formula  space group  case  theory  remark  result
N on O's site in amorphous In-Ga-Zn oxide (In:Ga:Zn = 4:1:1)  -  at an O site originally bonded to In at 2.08 Å, In at 2.12 Å, In at 2.13 Å  HISS  a learned potential made the glass; not checked against measurements, and a related check on crystals missed; one site in one model  transition level ε(+/−) measured down from the CBM 0.45 eV; transition level ε(+/−) measured from the VBM 2.54 eV
bare Si(100), with buckled dimers (p(2×2))  -  etch step CHF3(g) → CHF2 (on 1 Si) + F (on 1 Si) (CHF3 breaking its C-F bond), 1.18 nm² cell  transition-state theory on rev-vdW-DF2//r²SCAN+rVV10  not checked against measurements  log10 r (r in s⁻¹ per free site) from the gas phase at 1 Torr, 25 °C -4.0; log10 r (r in s⁻¹ per free site) from the gas phase at 1 Torr, 250 °C -1.5; log10 r (r in s⁻¹ per free site) from the gas phase at 1 Torr, 600 °C 0.1; base-10 logarithm of the forward rate constant in s⁻¹ at 25 °C, with the adsorbed state as the initial state 3.0; base-10 logarithm of the forward rate constant in s⁻¹ at 250 °C, with the adsorbed state as the initial state 6.7
gas-phase reaction cyclo[CH(CH(CH3)2)CH2CH2CH(CH3)CH2CH2] → cyclo[C(CH3)CH2CH2CH(CH(CH3)2)CH2CH] + H2  -  -  ωB97M(2)//PBE0-D3(BJ)  not checked against measurements  ΔH_298K of reaction 110.4 kJ/mol
the gas-phase reaction Al(C2H5)2F → AlH(C2H5)F + C2H4  -  -  rev-vdW-DF2//PBE0-D3(BJ)  the same calculation in ωB97M-V missed its lab check  ΔH_298K of reaction 115.4 kJ/mol
isolated neutral H–Ge diatomic system  -  energies in the center-of-mass system, collision at zero impact parameter, lowest state found  scalar-relativistic PBE0  not checked against measurements  classical turning point at 1 eV 1.091 Å; classical turning point at 3 eV 1.018 Å; classical turning point at 10 eV 0.867 Å; classical turning point at 30 eV 0.672 Å; classical turning point at 100 eV 0.444 Å; classical turning point at 300 eV 0.2886 Å
the reaction Ru(chd)* + O* → Ru(cyclo[CH2CHCHCHCHCH])* + OH* on Ru(10-11)  -  chd: 1,3-cyclohexadiene  optB88-vdW//rev-vdW-DF2  the same calculation in rev-vdW-DF2 missed its lab check  activation energy Ea (reference: reactants adsorbed separately) 1.25 eV
P42/nmc tetragonal ZrO2 containing 6.25% germanium on the metal sites  -  film constrained in plane to the (001) net of the polar phase, biaxially strained by -2%, own lowest-energy orientation, alloy modeled by one Zr30Ge2O64 SQS  DFT (LDA)  not checked against measurements  shortest axis of the pseudocubic unit cell 4.898 Å; intermediate edge length of the pseudocubic cell 5.070 Å; longest pseudocubic axis 5.123 Å
Ti(C6H6)2* dissociation to Ti(C6H6)* + C6H6* on Si-terminated TiSi2 (C54) (111)  -  -  RPBE//rev-vdW-DF2  the saddle is mainly another motion than the bond's breaking  transition-state energy relative to the gas-phase reactant 0.86 eV
H/Si(001)-(2×1), H-covered everywhere but the reaction site  -  reaction SiH2CH3* + H* → SiH2* + CH4(g) (elimination from an adsorbed fragment; the group's CH3 leaves with the other site's H) at the two atoms of one dimer (Ge-SiH2CH3 and Ge-H), 2.36 nm² slab cell  transition-state theory on r²SCAN+rVV10  not checked against measurements  log10[k(400 °C)/s⁻¹] -5.9; log10[k(600 °C)/s⁻¹] -1.6; log10[k(800 °C)/s⁻¹] 1.1; log10[k(1000 °C)/s⁻¹] 2.9
aqueous conversion of [VO2(H2PO4)(H2O)3] (distorted octahedral, singlet, ligand bound by 1 phosphoryl O, protonated at phosphoryl O ×2) to [VO(H2PO4)(OH)2] (tetrahedral, singlet, ligand bound by 1 phosphoryl O, protonated at phosphoryl O ×2)  -  balanced by liquid water; ligand, in any protonation state: phosphate  ωB97M-V/SMD//B3LYP-D4 with no outer waters  not checked against measurements  Gibbs energy change under standard-state conditions at 25 °C -19.2 kJ/mol
an isolated pair of neutral H and Ne atoms  -  lowest electronic state found, spin-unrestricted  scalar-relativistic r²SCAN  -  excess of α over β electrons at an interatomic distance of 0.25 Å 1; excess of α over β electrons at an interatomic distance of 0.3 Å 1; excess of α over β electrons at an interatomic distance of 0.35 Å 1; excess of α over β electrons at an interatomic distance of 0.4 Å 1; excess of α over β electrons at an interatomic distance of 0.45 Å 1; excess of α over β electrons at an interatomic distance of 0.5 Å 1
the gas-phase dissociative electron attachment e⁻ + Si(OH)2(OMe)2 → Si(OH)2(OMe)⁻ + OCH3  -  -  B2GP-PLYP-D3(BJ)//ωB97X-D3(BJ)  not checked against measurements  thermodynamic threshold energy at 0 K 4.03 eV
SiH2Cl2 on the Si-terminated (10-12) surface of NbSi2  -  -  rev-vdW-DF2  some starts fell apart, so it may be short-lived  nearest surface Nb distance from adsorbate Si 2.66 Å; nearest-neighbor distance from adsorbate Si to surface Si 2.68 Å; nearest surface Nb distance from adsorbate H 1.90 Å; longest intra-adsorbate Cl-Si bond length 2.12 Å; longest intra-adsorbate Si-H bond length 1.70 Å
free-standing β-Ga2O3 (010) slab (C2/m phase) with 10 cation layers  -  indexing cell 12.2 × 3.0 × 5.8 Å, biaxial strain: +2%, adsorbates: none  r²SCAN+rVV10  not checked against measurements  average bond length in cation layer 1 from the surface (averaged over both surfaces) 1.926 Å; average bond length in cation layer 2 from the surface (averaged over both surfaces) 1.906 Å; average bond length in cation layer 3 from the surface (averaged over both surfaces) 1.943 Å; average bond length in cation layer 4 from the surface (averaged over both surfaces) 1.945 Å; average bond length in cation layer 5 from the surface (averaged over both surfaces) 1.944 Å
tetragonal (P42/nmc) ZrO2 with S on 3.12% of the anion sites  -  stress-free, Zr32O62S2 cell  r²SCAN+rVV10  not checked against measurements; the tetragonal cell is distorted, and is tetragonal only on average  arithmetic mean of the Voigt and Reuss bulk moduli 177 GPa; shear modulus G (VRH) 54 GPa
In-Ga-Zn oxide (amorphous, 4:2:3 metal atomic ratio)  -  O atom (bonded to 2 In and 1 Zn at 2.03 to 2.21 Å), quenched structure 6, no defects  DFT (r2SCAN)  such values missed their lab check; a learned potential made the glass  C_Q(¹⁷O) -3.55 MHz; electric-field-gradient (EFG) asymmetry η 0.44
(101) surface of α-cristobalite SiO2 with a single-silanol density of 4.9 nm⁻²  -  Ga atom (in Cl3GaHHfO2; bonded to 2 O, and to 2 O of the surface) of the adsorbed product of the step Ga-O-H* + HfCl4 → Ga-O-HfCl3* + HCl (earlier: GaMe3 binds at O-H and loses Me as CH4, then H2O replaces the grafted group's Me with OH, releasing CH4 (twice)), 0.61 nm⁻² coverage  r²SCAN ΔSCF on r²SCAN+rVV10 geometries  not checked against measurements; the product may have lower forms  shift in gallium 2p3/2 core-electron binding energy (ΔCEBE) from Ga bonded to 3 C in the free Ga(CH₃)₃ molecule 0.83 eV; initial-state part of the Ga 2p3/2 shift (relative to Ga bonded to 3 C in gaseous GaMe3) 0.92 eV; final-state (screening) part of the Ga 2p3/2 shift (relative to Ga bonded to 3 C in gaseous GaMe3) -0.09 eV
Nd-doped brookite TiO2 (2 Nd on Ti sites and 1 oxygen vacancy per 8 f.u.)  -  relaxed to zero stress, lowest-energy configuration sampled  DFT (LDA)  the same calculation in r2SCAN+rVV10 missed its lab check; the rutile cell is partly reconstructed; the brookite cell is probably only metastable; the brookite cell is partly reconstructed; these methods wrongly put other TiO2 phases below rutile; the brookite cell's phonons weren't tested  energy relative to rutile -102.5 meV per formula unit
short-circuited TiC(111)/wz-Al0.67Sc0.33N(0001)/TiC(111) heterostructure with each electrode terminated by its Ti plane  -  8-cation-plane alloy film, zigzag-chain minority-cation order, TiC (rock salt) strained to match, abrupt contacts, single-domain state, planes indexed from the contact P points away from  r²SCAN+rVV10  not checked against measurements; the electrode is strained by up to 7.1%  polar cation–anion offset (out of plane, cation plane no. 1) 0.51 Å; polar cation–anion offset (out of plane, cation plane no. 2) 0.49 Å; polar cation–anion offset (out of plane, cation plane no. 3) 0.49 Å; polar cation–anion offset (out of plane, cation plane no. 4) 0.49 Å; polar cation–anion offset (out of plane, cation plane no. 5) 0.50 Å; polar cation–anion offset (out of plane, cation plane no. 6) 0.49 Å
carbon diffusion along the Σ5 (310)[001] symmetric tilt grain boundary in fcc rhodium  -  -  RPBE  the same calculation in r2SCAN missed its lab check  energy barrier for interstitial carbon migration parallel to [001] 0.71 eV; energy barrier for interstitial carbon migration parallel to [1-30] 0.88 eV
bare WC(0001), ending in W  -  HfCl4 adsorbed, lateral cell area: 0.88 nm²  transition-state theory on r²SCAN+rVV10  not checked against measurements; a lower, reacted state exists; the adsorbed molecule has a nearly broken bond  kB T² d ln k_des/dT for molecular desorption at 250 °C 2.50 eV; log10 of the desorption prefactor of the molecularly adsorbed species in s⁻¹ at 250 °C 17.4; 150 °C rate constant for desorption as the intact molecule, as log10(k/s⁻¹) -12.4; 250 °C rate constant for desorption as the intact molecule, as log10(k/s⁻¹) -6.7; 350 °C rate constant for desorption as the intact molecule, as log10(k/s⁻¹) -2.9; 450 °C rate constant for desorption as the intact molecule, as log10(k/s⁻¹) -0.1
the gas-phase dissociative ionization e⁻ + EtNH2 → NHEt + H⁺ + 2 e⁻  -  parent molecule: ethylamine  ωB97M-V//ωB97X-D3(BJ)  -  thermodynamic threshold energy at 0 K 17.64 eV
aqueous [VCl(H2O)5]²⁺  -  octahedral, triplet  ωB97M-V/SMD//B3LYP-D4 with no outer waters  -  IAO charge on V 1.47 e; IAO-derived charge of ligand Cl -0.54 e; mean q_IAO per H₂O ligand 0.22 e; IAO charge on the most positive H 0.459 e; spin population at the V center 1.97
F atom loss from gaseous TaF5(NH3) to form TaF4(NH3)  -  -  PBE0-D3(BJ)//ωB97X-D3(BJ)  not checked against measurements  bond dissociation energy D_0 6.19 eV
reactant complex of the gas-phase oxidative addition Ru(C2H5)Cp(CO) + SiH2Cl2 → Ru(SiH2Cl)(C2H5)CpCl(CO)  -  singlet state  r²SCAN-D4//ωB97X-D3(BJ)  not checked against measurements  relative enthalpy ΔH at 298 K (isolated reactants taken as zero) -121.3 kJ/mol
Ta atom dissolved interstitially in amorphous TaB2  -  largest-void insertion with ionic relaxation, mean of the per-site values  PBEsol on r²SCAN geometries  not checked against measurements; a learned potential made the glass  solution energy relative to bulk Ta -0.29 eV
amorphous Al2O3 with 7.2 OH per nm²  -  surface O atom (bonded to H, and to Si of the adsorbate; donating an H bond to O; 1.1 Å below the adsorbate-free surface's top heavy atom) beside reacted SiHCl3 (split into Cl2H2OSi (with OH from the slab, with no bond to the surface) and Cl (on Al)), coverage 0.90 per nm²  PBEsol ΔSCF on r²SCAN+rVV10 geometries  its lab check passed, but had no case like this; one small patch, and a learned potential made the glass; the surface is metastable, as it has a lower form; other products may be lower  O 1s core-electron binding energy (CEBE) from the adsorbate-free substrate's vacuum level on a scale anchored to one measured line 537.56 eV; ΔEB(O 1s) relative to the substrate line 1.52 eV
Ge (Fd-3m) with Al on 0.463% of the Ge sites (2.0×10²⁰ cm⁻³)  -  periodic array of neutral dopants, at the undoped r2SCAN lattice, no spin-orbit coupling, conduction band edge taken at L  LAK on r²SCAN geometries  not checked against measurements  number of free holes per dopant atom 1
gaseous AlH(NEtMe2)  -  name: (ethyldimethylamine)hydridoaluminium  ωB97X-D3(BJ)  -  Al–H distance (center to ligand) 1.673 Å; r(Al-N) 2.193 Å; H-Al-N bond angle 85 °
gaseous MoO(SiH2ClO)Br2Cl  -  -  ωB97X-D3(BJ)  -  total dipole moment 2.91 D
zinc-blende InAs  F-43m  S on As's site  r²SCAN+rVV10  -  net atomic charge of S from Bader analysis, defect charge state +1 -0.98 e
amorphous Si2N2O  -  reaction Si-O + HCl → Si-Cl + H-O of one molecule with one Si-O bond, at one 1.63 Å bond picked for a low transition state and for a low product, with the attacked Si bonded to 3 O and 1 N, and the leaving O to 2 Si at an angle of 120° to the bond  transition-state theory on r²SCAN+rVV10  not checked against measurements; a learned potential made the glass; the attacked bond doesn't fully break; no tunnelling or back reaction  log10 of the attempt frequency in s⁻¹ at 900 °C, including the zero-point energy factor 12.6